I$_6$Pb$_2$Sn (P$\bar{3}$m1), +3% biaxial strain in the (0001) plane, other dimensions held by rVV10 => lowest optical phonon at the zone centre (negative if imaginary) 11.86 cm⁻¹